Calculated properties

| compound | symmetry | theory | result |
|---|---|---|---|
| Hf3ZrCrFeAl6 | P3m1 | r²SCAN with spin-orbit coupling in second variation | anisotropy constant K in r2SCAN -2.16 MJ/m³; anisotropy energy per magnetic atom in r2SCAN -1.373 meV; orbital moment of the most magnetic atom in r2SCAN -0.032 μB |
| NiFeHTeO6 | P1 | r²SCAN+U | energy of formation -1.3 eV/atom |
| MgScTiS4 | Imma | r²SCAN | volume 21 Å³/atom |
| La2MnIrN4 | P4/mmm | r²SCAN | lead of parallel spins over the best other order -210.8 meV per magnetic atom |